SrScIO<sub>6</sub> (P-31c); DFT (r2SCAN); modulus of rigidity: 44 GPa; Young's modulus E: 114 GPa